Simulation summary

Pd₅PtGe₃ in Amm2 by DFT (PBEsol) -> bulk modulus B0 186 GPa